We ran transition-state theory on rev-vdW-DF2//r²SCAN+rVV10 on (cyclopentadienyl)tris(dimethylamido)hafnium adsorbed on amorphous Ta2O5 film surface with an areal OH density of 4.7/nm² (1.27 nm² slab cell, gas phase at 10 Pa) (remark: not checked against measurements; one patch of a glass that a learned potential made; the slab has a lower form) and found that its log10 of the equilibrium fractional coverage by the intact molecule, ignoring reactions (250 °C) is -3.2.